Simulation summary

Q: What does DFT (r2SCAN) give for N2 Ta1 V1 [P-6m2, No. 187]?
A: The elastic constant C44 is 243.7 GPa, the Hill-averaged Poisson ratio is 0.204, the longitudinal sound speed in the polycrystalline material is 7.853 km/s, the v_t (polycrystal) is 4.790 km/s and the θ_D^el is 738.0 K.

Task: estimate the DFT (LDA) result for rhombohedral NaN3.
Answer: elastic constant C44 -9.63 GPa

Task: estimate the PET-OMAD-S (machine-learned potential) result for Al2 Ga1 N3 [P3m1, No. 156].
Answer: elastic constant C44 94.95 GPa, Hill-averaged Poisson ratio 0.259, empirically estimated Vickers hardness 16.50 GPa, longitudinal sound speed in the polycrystalline material 8.889 km/s, v_t (polycrystal) 5.071 km/s and θ_D^el 759.3 K

Q: What does PET-MAD-S 1.6 (machine-learned potential) give for Ag1 Ir1 Mo1 Ru1 [P3m1, No. 156]?
A: The elastic constant C44 is 43.95 GPa, the Hill-averaged Poisson ratio is 0.336, the longitudinal sound speed in the polycrystalline material is 4.746 km/s, the v_t (polycrystal) is 2.361 km/s and the θ_D^el is 320.0 K.